DFT results

Experiment gives AgGaSe2 (I-42d) a band gap of 1.8 eV.
Q: What does LAK give for AgGaSe2 (space group P-4m2)?
A: The computed widest gap near the Fermi level is 0.711 eV and the computed gap between filled and empty levels is 0.711 eV.

When undoped CuGaS2 (I-42d) is measured, the band gap is 2.43 eV.
Task: estimate the r2SCAN+D3(BJ)-ATM result for Nb substituting for Cu in chalcopyrite CuGaS2 (space group I-42d) (1 in 10).
Answer: computed widest gap near the Fermi level 1.023 eV and computed gap between filled and empty levels 0.064 eV

Q: What does LC-ωPBE give for S on the Cl site in CsClF2 (space group No. 12) (1 in 8) (remark: doubtful)?
A: The computed widest gap near the Fermi level is 8.159 eV.

Task: estimate the rVV10 result for a neutral I antisite on the Bi site in LaBi2O4I (space group No. 123) (32-atom cell).
Answer: computed widest gap near the Fermi level 1.649 eV and computed gap between filled and empty levels 1.649 eV